compound & system & functional & remark & lattice thermal conductivity at 300 K (1e17 defects/cm³) [W/(m K)] & lattice thermal conductivity at 300 K (1e18 defects/cm³) [W/(m K)] & lattice thermal conductivity at 300 K (1e19 defects/cm³) [W/(m K)] & lattice thermal conductivity at 300 K (1e20 defects/cm³) [W/(m K)] & lattice thermal conductivity at 300 K (1e21 defects/cm³) [W/(m K)] \\
\hline
3C-GaP & B interstitial, +1 charge state, excluding phonon scattering by free carriers & HSE06 (partly with r2SCAN force constants) + T-matrix and Boltzmann transport & the same calculation in r2SCAN missed its lab check on dopants that give free carriers; the defect's scattering is probably a little low; from a small supercell, whose images affect the defect strongly & 112 & 101 & 65.2 & 30.4 & 12.0 \\